Calculated properties

r²SCAN on HSE06 geometries gives the Si_Ga–N_As complex in ZB GaAs (charge 0, spin 1/2, about Cs symmetry, nucleus: As with 1 Si at 2.45 Å and 3 Ga at 2.48 to 2.51 Å, 2.45 Å from the atom with the most spin, mean of 2 alike) (remark: this charge is never the stable one; probably depends on the cell's size; rough, as it's sensitive to the k-mesh; the isotropic part lacks core polarization; in a test radical the isotropic part was over 25% off the all-electron value) a ⁷⁵As isotropic hyperfine coupling constant a_iso of 124 MHz and a b(⁷⁵As) (anisotropic hf term, A∥ = a + 2b) of 5.43 MHz.